Calculated properties

- CuGaC4N4 in P-43m, uniaxial ε_[111] = +1.5%, ε_⊥ = 0: TASK computed bandgap energy 3.6 eV
- Ga5As3Sb2 in R3m: PBEsol computed bandgap energy 0.0 eV [measured: GaAs0.6Sb0.4 (alloy, F-43m): band gap 0.95 eV (298 K, E0 transition; flash-evaporated films and bulk samples, optical measurement)]